Computed values

According to LDA, ScAlO3 (R32) (+1.5% biaxial strain in the (10-10) plane) has an E(ε) − E(0) of 5.176 meV atom⁻¹ and an average in-plane stress (σ_xx + σ_yy)/2 (tensile > 0) of 5.577 GPa.
At the revPBE level, InLi3 (Fm-3m) (uniaxial strain ε = -1.5% along [110]) shows a computed E_gap of 0.0 eV.